| Compound | Method | Remark | Result |
|---|---|---|---|
| film of P-3m1 Cs2PtC2 (11-20) on P4/mbm RbAlF4 (001) | r²SCAN+rVV10 | - | work of separation 0.34 J/m^2; closest atomic contact across the interface 2.96 Å; interface dipole barrier 2.65 eV |
| amorphous Si0.7Zr0.3O1.45N0.36 in contact with InP | r2SCAN meta-GGA | a learned potential made the glass; this method failed its lab check | dielectric film density 3.084 g cm⁻³; electronic contribution to the insulator's dielectric constant 2.975 |
| Ge (001)/IrO2 interface | r²SCAN with HSE06 band edges | this method failed its lab check | Φ_Bn 0.76 eV; Φ_Bp -0.11 eV |
| film of F-43m GaSb (110) on I-42d CuInTe2 (110) | r²SCAN+rVV10 | - | work of separation 1.10 J/m^2; minimum atom–atom separation across the interface 2.53 Å; interface dipole potential step -0.03 eV |
| film of P4_2/mnm MoO2 (100) on R-3c TeO3 (01-12) | r²SCAN+rVV10 | this method failed a lab check: work of separation | work of separation 2.44 J/m^2 |
| P-3m1 HfS2 (0001)/P6_3/m Sr3GaN3 (0001) heterointerface | r²SCAN+rVV10 with HSE06 band edges | - | VBO (film − the substrate) -1.31 eV; CBO (film − the substrate) -0.89 eV |
| Ta on GaSb(001) | r2SCAN meta-GGA | - | interfacial energy 0.76 J/m^2 |
| film of Cmcm HfTe5 (010) on Fddd TiSi2 (111) | r²SCAN+rVV10 | - | work of separation 0.38 J/m^2; closest atomic contact across the interface 2.55 Å; work function difference (film minus the substrate) -0.16 eV |
| Fm-3m Na2Te(111) on Fm-3m Li2Se(111) | r²SCAN+rVV10 | - | work of separation 0.29 J/m^2; closest atomic contact across the interface 2.76 Å; interface dipole barrier -0.53 eV |
| AlAs0.1875P0.8125/In0.125Al0.875As on GaAs(001) | HSE06 + SOC | - | CBO (second layer − the first layer) 0.420 eV; VBO (first layer − the second layer) -0.406 eV; computed E_g(first layer) 1.854 eV; computed E_g(second layer) 1.869 eV |
| film of Pna2_1 MgSiN2 (100) on P4_2/mnm SnO2 (100) | r²SCAN+rVV10 | - | work of separation 2.63 J/m^2; closest atomic contact across the interface 1.68 Å; interface dipole barrier -1.84 eV |
| Rh (001)/baddeleyite-structured ZrO2 (001) interface | r²SCAN+rVV10 with HSE06 band edges | - | Φ_Bn 1.76 eV |
| P63/mmc InGaO3(0001) on C2/c Ta2O5(100) | r²SCAN+rVV10 with HSE06 band edges | - | VBO (film − the substrate) -0.49 eV; CBO (film − the substrate) -1.88 eV |
| Cc Cu2GeS3 (010) covered by Fd-3m TiW (110) [bcc (110)] | r²SCAN+rVV10 with HSE06 band edges | this method failed a lab check: a barrier's change between two metals on one substrate | Φ_Bn 0.24 eV; Φ_Bp 0.99 eV |
| 6H-SiC (000-1)/Tm interface | r2SCAN meta-GGA | - | interfacial energy 1.03 J/m^2 |
| GdSi2 on Si(110), with segregated H | r2SCAN meta-GGA | - | interfacial energy 0.61 J/m^2 |